Within PBEsol, a neutral Hf vacancy (V_Hf) (3-fold site) in monoclinic Hf4ZnN2 (P21/m) (supercell size: 28 atoms) is found to have a near-Fermi-level density of states (DOS, window half-width ≈ 0.4 eV) of 0.412 states/eV per atom. Within PBEsol, the tetragonal ScNbGe(001) surface (I4/mmm) (7.4 Å slab) is found to have an electron work function of 2.99 eV.